{"compound": "Cp adsorbed on Si/Ti-terminated C54-TiSi2(131) (axes a < b < c)", "method": "rev-vdW-DF2", "remark": "this method missed its lab check", "E_form using CH₄ gas and H₂ gas as references [eV]": 3.81}
{"compound": "substitutional N at the O site in low-density amorphous InGaZnO₄ (ρ = 5.24 g/cm³)", "system": "O site, d(O–Ga) = 1.81, 1.85 Å and d(O–Zn) = 2.01 Å in the pristine structure, EF = E_CBM, chemical potentials from ½N₂ and ½O₂", "method": "HSE06 hybrid DFT", "remark": "a learned potential made the glass; not checked against measurements, and a related check on crystals missed; a single hole may be bound too weakly; one site in one model; may include the glass's own relaxation", "E_f (q = 0) [eV]": 4.60}
{"compound": "adsorbed CH₃CNHCH₂ on Ru(10-15)", "method": "rev-vdW-DF2", "remark": "this method missed its lab check", "ΔEf (vs. CH₄(g), NH₃(g), H₂(g)) [eV]": 1.77}
{"compound": "CHCHNH₂ adsorbate on the Al/Ni-terminated NiAl(110) facet", "method": "rev-vdW-DF2", "remark": "this method missed its lab check", "ΔEf (vs. CH₄(g), NH₃(g), H₂(g)) [eV]": 2.28}